Computed values

At the phonons at Γ and the response to a field (r²SCAN+rVV10) level, AlAuTe$_{2}$ (Ibam) (temperature: 600, bands: hse06, carriers: electrons, doping: 19) shows a static dielectric constant used in AMSET of 9.6 and an effective polar optical phonon energy of 36 meV.
At the phonons at Γ and the response to a field (r²SCAN+rVV10) level, AgInTe$_{2}$ (I-42d) shows a static dielectric constant used in AMSET of 12.1 and an effective polar optical phonon energy of 20 meV.